Computed values

1. Eu₃TiO₆ (Cmc2₁): r2SCAN mean Bader atomic volume of europium 16.2 Å3, mean Bader atomic volume of titanium 8.6 Å3, mean Bader atomic volume of oxygen 15.3 Å3
2. Ra₂SbI (R3̄m): r2SCAN+rVV10 mean Bader atomic volume of radium 36.9 Å3, mean Bader atomic volume of antimony 62.8 Å3, mean Bader atomic volume of iodine 60.4 Å3
3. Ca₂Cu₄GeP₃ (P4̄m2): r2SCAN mean Bader atomic volume of calcium 12.9 Å3, mean Bader atomic volume of copper 13.5 Å3, mean Bader atomic volume of germanium 18.1 Å3, mean Bader atomic volume of phosphorus 20.7 Å3
4. FrInBi2 (C2/c): r2SCAN+rVV10 mean Bader atomic volume of francium 42.8 Å3, mean Bader atomic volume of indium 28.7 Å3, mean Bader atomic volume of bismuth 44.8 Å3
5. GdBiCu₂O₂Se₂ (P4mm): r2SCAN mean Bader atomic volume of gadolinium 15.4 Å3, mean Bader atomic volume of bismuth 18.9 Å3, mean Bader atomic volume of copper 13.2 Å3, mean Bader atomic volume of oxygen 12.4 Å3, mean Bader atomic volume of selenium 25.2 Å3
6. Ba2BiInTe5 (Cmc21): r2SCAN+rVV10 mean Bader atomic volume of barium 28.8 Å3, mean Bader atomic volume of bismuth 26.9 Å3, mean Bader atomic volume of indium 23.6 Å3, mean Bader atomic volume of tellurium 44.6 Å3
7. Fe₄Co₈Al₃Si (R3̄m): r2SCAN mean Bader atomic volume of iron 10.6 Å3, mean Bader atomic volume of cobalt 13.7 Å3, mean Bader atomic volume of aluminum 5.2 Å3, mean Bader atomic volume of silicon 11.8 Å3
8. Tl₄CaMn₃F₁₂ (Im3̄m): r2SCAN+U mean Bader atomic volume of thallium 26.7 Å3, mean Bader atomic volume of calcium 10.9 Å3, mean Bader atomic volume of manganese 9.7 Å3, mean Bader atomic volume of fluorine 14.1 Å3
9. RhPd₃Pt₂ (P4/mmm): r2SCAN mean Bader atomic volume of rhodium 14.5 Å3, mean Bader atomic volume of palladium 14.1 Å3, mean Bader atomic volume of platinum 16.3 Å3
10. La2MnRhSi4 (Amm2): r2SCAN mean Bader atomic volume of lanthanum 21.2 Å3, mean Bader atomic volume of manganese 13.1 Å3, mean Bader atomic volume of rhodium 20.4 Å3, mean Bader atomic volume of silicon 19.3 Å3
11. Y₂Rh₅ZnB₂ (P4/mbm): r2SCAN mean Bader atomic volume of yttrium 12.9 Å3, mean Bader atomic volume of rhodium 17.3 Å3, mean Bader atomic volume of zinc 12.9 Å3, mean Bader atomic volume of boron 7.9 Å3
12. Ta4S9Br8 (I4mm): r2SCAN+rVV10 mean Bader atomic volume of tantalum 11.9 Å3, mean Bader atomic volume of sulfur 24.7 Å3, mean Bader atomic volume of bromine 36.8 Å3
13. AlTiV₂O₆ (R3): r2SCAN+U mean Bader atomic volume of aluminum 3.3 Å3, mean Bader atomic volume of titanium 7.1 Å3, mean Bader atomic volume of vanadium 8.4 Å3, mean Bader atomic volume of oxygen 11.9 Å3
14. V₆Mo₅Ir (Immm): r2SCAN mean Bader atomic volume of vanadium 10.3 Å3, mean Bader atomic volume of molybdenum 17.3 Å3, mean Bader atomic volume of iridium 21.4 Å3
15. LuCu₆O₈I (Fm3̄m): r2SCAN mean Bader atomic volume of lutetium 10.9 Å3, mean Bader atomic volume of copper 10.0 Å3, mean Bader atomic volume of iodine 35.1 Å3, mean Bader atomic volume of oxygen 11.1 Å3
16. HfNb₅ (Cmmm): r2SCAN mean Bader atomic volume of hafnium 17.0 Å3, mean Bader atomic volume of niobium 19.0 Å3
17. KSbBrF₃ (P1̄): r2SCAN mean Bader atomic volume of potassium 20.2 Å3, mean Bader atomic volume of antimony 18.5 Å3, mean Bader atomic volume of bromine 39.5 Å3, mean Bader atomic volume of fluorine 15.5 Å3
18. C₆H₁₀N₄ (P2₁/c): r2SCAN+rVV10 mean Bader atomic volume of carbon 8.9 Å3, mean Bader atomic volume of hydrogen 3.7 Å3, mean Bader atomic volume of nitrogen 14.8 Å3
19. ScHf₃S₆ (C2/m): r2SCAN mean Bader atomic volume of scandium 10.1 Å3, mean Bader atomic volume of hafnium 12.7 Å3, mean Bader atomic volume of sulfur 25.3 Å3
20. CoIrSn4 (P4/mmm): r2SCAN mean Bader atomic volume of cobalt 15.3 Å3, mean Bader atomic volume of iridium 23.9 Å3, mean Bader atomic volume of tin 20.9 Å3
21. SrCaSi (Pnma): r2SCAN mean Bader atomic volume of strontium 22.9 Å3, mean Bader atomic volume of calcium 16.2 Å3, mean Bader atomic volume of silicon 51.7 Å3
22. CaY₈ (I4/mmm): r2SCAN mean Bader atomic volume of calcium 18.6 Å3, mean Bader atomic volume of yttrium 35.7 Å3
23. Pd₃ZnIn₃ (R3̄m): r2SCAN mean Bader atomic volume of palladium 19.3 Å3, mean Bader atomic volume of zinc 15.0 Å3, mean Bader atomic volume of indium 18.7 Å3
24. Ba2GaSbAs (P21/m): r2SCAN+rVV10 mean Bader atomic volume of barium 30.6 Å3, mean Bader atomic volume of gallium 24.4 Å3, mean Bader atomic volume of antimony 49.1 Å3, mean Bader atomic volume of arsenic 37.6 Å3
25. Ca5Ge2As2 (Cmce): r2SCAN+rVV10 mean Bader atomic volume of calcium 15.0 Å3, mean Bader atomic volume of germanium 36.7 Å3, mean Bader atomic volume of arsenic 41.7 Å3
26. PdAuBi6 (R-3): r2SCAN+rVV10 mean Bader atomic volume of palladium 21.4 Å3, mean Bader atomic volume of gold 25.6 Å3, mean Bader atomic volume of bismuth 29.2 Å3
27. Mg₆PdCu₂ (Immm): r2SCAN mean Bader atomic volume of magnesium 7.9 Å3, mean Bader atomic volume of palladium 46.0 Å3, mean Bader atomic volume of copper 34.1 Å3
28. AlH₅ (P2/m): r2SCAN+rVV10 mean Bader atomic volume of aluminum 4.5 Å3, mean Bader atomic volume of hydrogen 10.2 Å3
29. TlVCl₂F (P4/mmm): r2SCAN+U mean Bader atomic volume of thallium 28.0 Å3, mean Bader atomic volume of vanadium 11.2 Å3, mean Bader atomic volume of chlorine 26.0 Å3, mean Bader atomic volume of fluorine 14.8 Å3
30. BaMg₂InSn (P4/nmm): r2SCAN mean Bader atomic volume of barium 30.3 Å3, mean Bader atomic volume of magnesium 9.1 Å3, mean Bader atomic volume of indium 42.5 Å3, mean Bader atomic volume of tin 55.4 Å3
31. YNiZn (P6̄2m): r2SCAN mean Bader atomic volume of yttrium 15.5 Å3, mean Bader atomic volume of nickel 19.5 Å3, mean Bader atomic volume of zinc 17.9 Å3
32. In₃I₂Cl (I4/mmm): r2SCAN+rVV10 mean Bader atomic volume of indium 32.0 Å3, mean Bader atomic volume of iodine 47.2 Å3, mean Bader atomic volume of chlorine 35.8 Å3